Calculated properties

Q: What does r²SCAN+rVV10 give for an F atom (in C4HF5, which has no bond to the surface; bonded to C; F-C 1.34 Å) of reacted hexafluorobutadiene (split into C4HF5 (with H from the slab, with no bond to the surface) and HF (with H from the slab, with no bond to the surface)) on fully oxygen-covered TiN(111), with the O adatoms extending the N sublattice and a third of them carrying H (coverage 1.08 per nm²) (remark: an idealized termination; other products may be lower)?
A: The perpendicular height above the outermost heavy atom of the adsorbate-free substrate is 4.5 Å.

Task: estimate the r²SCAN+rVV10 result for an N atom (bonded to 2 C and Hf; N-C 1.45 Å, N-Hf 2.09 Å) of intact adsorbed HfCp(NMe2)3 on (2×2)-O_fcc/Ir(111) at θ_O = 0.25 (coverage 0.98 per nm²).
Answer: perpendicular height above the outermost heavy atom of the adsorbate-free substrate 4.2 Å

Task: estimate the r²SCAN+rVV10 result for a Xe atom (no bond to the surface) of reacted XeF2 (split into Xe (with no bond to the surface), F (on Si) and HF (with H from the slab, with no bond to the surface)) on Si(111):H with a single H on every topmost Si atom (coverage 0.87 per nm²) (remark: other products may be lower).
Answer: perpendicular height above the outermost heavy atom of the adsorbate-free substrate 4.2 Å

Q: What does r²SCAN+rVV10 give for an F atom (bonded to Cl; F-Cl 1.59 Å) of intact adsorbed ClF3 on Al2O3(0001) (α phase, clean surface) (coverage 0.73 per nm²) (remark: at best metastable, as a reacted form is lower)?
A: The perpendicular height above the outermost heavy atom of the adsorbate-free substrate is 2.4 Å.